{"formula": "amorphous 75.3SiO2·17.6Al2O3·7.1TiO2", "xc": "r²SCAN", "remark": "a learned potential made the glass", "formation energy [eV atom⁻¹]": -2.96}
{"formula": "amorphous Si63Mg37 oxynitride with 10% N", "xc": "r²SCAN", "remark": "a learned potential made the glass", "formation energy [eV atom⁻¹]": -2.716}
{"formula": "amorphous Si13As8S79", "xc": "r²SCAN+D3", "remark": "a learned potential made the glass", "formation energy [eV atom⁻¹]": -0.240}
{"formula": "amorphous Sr0.57Si0.43O0.953N0.318", "xc": "r²SCAN", "remark": "a learned potential made the glass", "formation energy [eV atom⁻¹]": -2.647}
{"formula": "amorphous As24Sb23Ge11.5Se41.5", "xc": "r²SCAN+D3", "remark": "a learned potential made the glass", "formation energy [eV atom⁻¹]": -0.0668}
{"formula": "amorphous Ge31As19Te50", "xc": "r²SCAN+D3", "remark": "a learned potential made the glass", "formation energy [eV atom⁻¹]": 0.0639}
{"formula": "amorphous 78SiO2·22La2O3", "xc": "r²SCAN", "remark": "a learned potential made the glass", "formation energy [eV atom⁻¹]": -3.211}
{"formula": "amorphous Ge18As41Se41", "xc": "r²SCAN+D3", "remark": "a learned potential made the glass", "formation energy [eV atom⁻¹]": -0.0401}
{"formula": "amorphous As42Ge18Te32.8Se7.2", "xc": "r²SCAN+D3", "remark": "a learned potential made the glass", "formation energy [eV atom⁻¹]": 0.0715}
{"formula": "amorphous As12Ge11.5Se76.5", "xc": "r²SCAN+D3", "remark": "a learned potential made the glass", "formation energy [eV atom⁻¹]": -0.0572}
{"formula": "amorphous Ge11.5As24Sb23Te26.1S15.4", "xc": "r²SCAN+D3", "remark": "a learned potential made the glass", "formation energy [eV atom⁻¹]": 0.00428}
{"formula": "amorphous Ge15Se68.8Te16.1", "xc": "r²SCAN+D3", "remark": "a learned potential made the glass", "formation energy [eV atom⁻¹]": -0.0357}
{"formula": "amorphous 32.7La2O3·63.9SiO2·3.4Y2O3", "xc": "r²SCAN", "remark": "a learned potential made the glass", "formation energy [eV atom⁻¹]": -3.40}
{"formula": "amorphous Ga7Si10Se83", "xc": "r²SCAN+D3", "remark": "a learned potential made the glass", "formation energy [eV atom⁻¹]": -0.162}
{"formula": "amorphous 47.6Al2O3·42.9La2O3·9.5SiO2", "xc": "r²SCAN", "remark": "a learned potential made the glass", "formation energy [eV atom⁻¹]": -3.394}
{"formula": "amorphous Si0.39Al0.3La0.19Ta0.12O1.32N0.33", "xc": "r²SCAN", "remark": "a learned potential made the glass", "formation energy [eV atom⁻¹]": -2.746}